Crystal; Case; Theory; Remark; Mixing enthalpy ΔH_mix with respect to PbBr2 and PbCl2 in the same 2D structure [meV per atom]
Pb3Br4Cl2; sheet; PET-OMat-S (machine-learned potential); doubtful: the cell and its end members may not have kept one structure; 0.203
lead chlorobromide; two-dimensional crystal; PET-OMat-S (machine-learned potential); doubtful: the cell and its end members may not have kept one structure; 0.203